Simulation summary

N2RuTaZr (space group R3m, #160) by DFT-PBEsol -> ΔHf -0.90 eV/atom
Mg7PbS6Se2 (space group P3m1, #156) by PBEsol+D3(BJ) (remark: doubtful: it includes the strain energy of another functional's geometry) -> ΔHf -1.25 eV/atom
Al2Pt5U (space group I4/mmm, #139) by DFT-HSE06 (remark: doubtful: it includes the strain energy of another functional's geometry) -> ΔHf -1.18 eV/atom
ordered Ge1.5Si0.5C (space group Cm, #8) by DFT-PBEsol -> ΔHf 0.42 eV/atom
NaSbSn (space group P63mc, #186) by DFT-r2SCAN -> ΔHf -0.32 eV/atom
AlCoRu (space group P3m1, #156) by PET-OMat-S (machine-learned potential) -> ΔHf 0.01 eV/atom
BaSr2S3 (space group C2/m) by PBEsol+SOC -> ΔHf -2.18 eV/atom
C8H7SbO2 (space group P21, #4) by DFT-r2SCAN (remark: doubtful: it includes the strain energy of another functional's geometry) -> ΔHf -0.10 eV/atom
Ge6Se5Te (space group C2/m) by BEEF-vdW -> ΔHf -0.19 eV/atom
TiSe2 (space group P63/mmc) by HSE06+D3(BJ) (remark: doubtful: it includes the strain energy of another functional's geometry) -> ΔHf -1.14 eV/atom
Pt3Pd4Ge4 (space group P3m1) by DFT-PBEsol -> ΔHf -0.38 eV/atom
ordered Nb0.75Ta0.25Ru (space group P4/mmm, #123) by MACE-MPA-0 (machine-learned potential) -> ΔHf -0.23 eV/atom